{"compound": "Cu3 Pt1", "space_group": "Pm3̄m", "system": "+3% [110] uniaxial strain, lateral dimensions fixed", "method": "rMGGAC", "remark": "doubtful: the run may have ended in a false, metastable or unconverged electronic or spin state", "density of states within about 0.2 eV of the Fermi level [states/eV per atom]": 0.459, "mean Fermi velocity [10⁵ m/s]": 5.772}
{"compound": "Fe2 Ga1 Zr1", "space_group": "Fm3̄m", "method": "MACE-MPA-0 (machine-learned potential)", "lowest optical phonon at the zone centre (negative if imaginary) [cm⁻¹]": 166.4}
{"compound": "As1 Au1", "space_group": "Imma", "system": "keeping the AuP lattice", "method": "OFR2", "calculated band gap [eV]": 0.00}
{"compound": "c-Na₃PSe₄", "method": "ωB97X", "calculated band gap [eV]": 6.97}
{"compound": "Ba1 O3 Sn2", "space_group": "C2/c", "system": "under +0.75% shear between [001] and [010]", "method": "TASK", "calculated band gap [eV]": 1.97}
{"compound": "Cu1 Gd1 O2", "space_group": "P6₃/mmc", "system": "under 4.5 GPa", "method": "PET-OMat-S (machine-learned potential)", "volume [Å³/atom]": 15.7}
{"compound": "Cd1 Pt2 Ru1", "space_group": "P4/mmm", "method": "WC", "density of states within about 0.2 eV of the Fermi level [states/eV per atom]": 0.949, "mean Fermi velocity [10⁵ m/s]": 3.321}
{"compound": "Pb5 S6 Sr1", "space_group": "C2/m", "method": "DFT (PBEsol)", "hole mass (harmonic mean over directions) [m_e]": 0.314, "shear modulus (Hill average) [GPa]": 31.50, "Young's modulus (Hill average) [GPa]": 80.20, "Poisson's ratio (Hill average)": 0.273, "longitudinal speed of sound in a polycrystal [km/s]": 3.791}